DFT results

compound	system	theory	average bond distance between Al and the carboxyl O of the ligand [Å]	mean Al–O(H2O) bond length [Å]	number of H-bonds donated by the solute to the outer waters	number of solute–outer water hydrogen bonds with the solute as acceptor
aqueous [Al(C3H3O4)(H2O)4]²⁺	octahedral, singlet, ligand bound by 2 carboxyl O, protonated at carboxyl O; ligand, in any protonation state: malonate	B3LYP-D4/C-PCM with 12 explicit outer waters	1.893	1.906	9	3
aqueous [Al(C2O4)2(H2O)2]⁻	octahedral, singlet, ligand bound by 4 carboxyl O; ligand, in any protonation state: oxalate	B3LYP-D4/C-PCM with 12 explicit outer waters	1.894	1.926	4	7